DFT results

TaSi3C4 [P3m1]
functional: PBEsol
cell length a: 3.146 Å
unit-cell edge length c: 10.55 Å

trigonal Sn₂GeS₂Se₄ [P3m1, No. 156], neutral hydrogen interstitial, 36-atom supercell, elemental reference states
functional: SevenNet-0 (machine-learned potential)
remark: doubtful: it includes the strain energy of another functional's geometry
formation energy: -0.15 eV

tetragonal Y₂SiS [I4₁/amd, No. 141]
functional: HSEsol
N(E) within ~0.4 eV of E_F: 0.149 states/eV per atom

orthorhombic Fe₂NiB [Pnma, No. 62]
functional: r2SCAN
net magnetization: 1.23 μ_B/atom

Sc2HfN2 [R-3m]
functional: r2SCAN+SOC
N(E) within ~0.4 eV of E_F: 0.527 states/eV per atom

Zr₂ZnIn, film with its surfaces parallel to the (100) planes, approximately 11 Å in thickness, {110}-oriented with respect to the parent tetragonal axes
functional: HSE03
work function Φ: 3.90 eV

trigonal germanium carbide [P3m1, No. 156], aluminum substitutional on germanium (site 5 of 5), site fraction 1/15
functional: PET-OMAD-S+D3(BJ) (machine-learned potential)
energy of substitution: 0.17 eV

trigonal CaYCu₂Ge₂ (112̄0) surface [P3̄m1, No. 164], 6.3 Å slab
functional: HSE06
N(E) within ~0.2 eV of E_F: 0.505 states/eV per atom

orthorhombic Hg₃ZnS₂Se₂ [Cmm2, No. 35], neutral mercury on the zinc site, 32-atom supercell, elemental reference states
functional: r2SCAN
formation energy: 1.34 eV

tetragonal WCo₂Al (110) surface [P4/mmm, No. 123], 3.8 Å slab
functional: HSE06
remark: doubtful: it includes the strain energy of another functional's geometry
surface energy per unit area: 3.07 J m-2

Ga2AlAsSe3 [Cm], (010) surface, 9.7 Å film
functional: WC
remark: doubtful: the cell's symmetry or starting geometry may have kept it from a lower structure
calculated band-gap energy: 0.98 eV

trigonal TiNbWN₃ [P3m1, No. 156], neutral niobium on the tungsten site, simulation box of 24 atoms
functional: BEEF-vdW
N(E) within ~0.4 eV of E_F: 0.324 states/eV per atom

BC8 elemental silicon, substitutional palladium dopant, site fraction 1/64
functional: LDA
remark: doubtful: it includes the strain energy of another functional's geometry
energy of substitution: -0.29 eV

orthorhombic SrFe₂NAs (100) surface [Cmcm, No. 63], 7.7 Å slab
functional: HSE12s
remark: doubtful: this k-mesh is coarse for a metal
work function Φ: 3.28 eV

tetragonal YMnAu₄ (110) surface [P4/mmm, No. 123], 5.0 Å slab
functional: r2SCAN
average nearest-neighbor distance: 2.841 Å
slab thickness between the outermost nuclei: 2.704 Å
shortest interatomic distance d_min: 2.745 Å

tetragonal Ba₂Sc₂Sb₂P [I4/mmm, No. 139]
functional: PBEsol
stiffness matrix element C33: 82.50 GPa
stiffness matrix element C44: 13.65 GPa
VRH Poisson's ratio: 0.253
longitudinal sound speed in the polycrystalline material: 4.036 km s⁻¹
v_t (polycrystal): 2.322 km s⁻¹
elastic-constant Debye temperature T_D: 246.7 K

orthorhombic Zr₂S [Cmcm, No. 63]
functional: PBEsol
average volume per atom: 19.7 Å³/atom

BaAg5Zn2 [Immm]
functional: HSE06
N(E) within ~0.2 eV of E_F: 0.359 states/eV per atom

rhombohedral Y₃C₂ [R3̄m, No. 166]
functional: AM05
remark: doubtful: it includes the strain energy of another functional's geometry
formation energy per atom: -0.32 eV/atom

Ni3RuCo4Si3Ge [Pm]
functional: r2SCAN
theoretical density: 8.306 g/cm3
average nearest-neighbor distance: 2.335 Å
cell length a: 4.938 Å
b-axis lattice constant: 3.754 Å
unit-cell edge length c: 7.223 Å
conventional unit cell angle β: 90.70 deg

orthorhombic Mn₅Co₆Si (001) surface [Immm, No. 71], 11.9 Å slab
functional: r2SCAN
surface energy per unit area: 2.69 J m-2

MgZr3N4 [I4/mmm], (100) surface, 11.3 Å film
functional: vdW-DF3-opt1
N(E) within ~0.2 eV of E_F: 0.271 states/eV per atom

tetragonal Ta₄Ag₇PdCu₄ [I4mm, No. 107]
functional: r2SCAN
remark: doubtful
ΔE_mix vs. P4/mmm TaAg₂Cu and P4/mmm TaPd₂Cu: -0.938 meV per atom

orthorhombic Rb₈Na₄BiAs₃ [Imm2, No. 44]
functional: PBEsol
bulk modulus K: 14 GPa

triclinic RbCl₃ (100) surface [P1̄, No. 2], 11.0 Å slab
functional: HSE12s
conduction band minimum below the vacuum level: 4.24 eV

tetragonal Au₄GaSnSb₂ [I4/mmm, No. 139], neutral antimony vacancy defect, simulation box of 32 atoms
functional: HSE06
N(E) within ~0.4 eV of E_F: 0.380 states/eV per atom

orthorhombic BaCaSi (010) surface [Pnma, No. 62], 7.5 Å slab
functional: r2SCAN
ionisation energy: 2.83 eV

cubic BaAgSn [P2₁3, No. 198]
functional: HISS
calculated band-gap energy: 0.00 eV

orthorhombic CrAlSe₃ [Cmc2₁, No. 36], neutral aluminum vacancy defect, simulation box of 30 atoms
functional: HSE06
remark: doubtful
calculated maximum gap around the Fermi energy: 0.383 eV
calculated E_gap (HOMO-LUMO): 0.383 eV
total magnetic moment per cell: 15 μ_B
max. atomic spin moment m_s: 3.146 μ_B

CoFeNiO4 [Imma], neutral Ni vacancy, 28-atom cell, from the pure elements
functional: r2SCAN+rVV10
remark: doubtful: it includes the strain energy of another functional's geometry
formation energy: 2.79 eV

monoclinic Pt₆Ge₃Si [C2/m, No. 12], gold substitutional on platinum (next to 3 Ge, 5 Pt and 2 Si), site fraction 1/18
functional: r2SCAN+SOC
N(E) within ~0.4 eV of E_F: 0.335 states/eV per atom

rhombohedral InAl₄AsSb₄ [R3m, No. 160], neutral antimony vacancy defect (site 2 of 4), 70-atom supercell, elemental reference states
functional: PBEsol
remark: doubtful
formation energy: 2.51 eV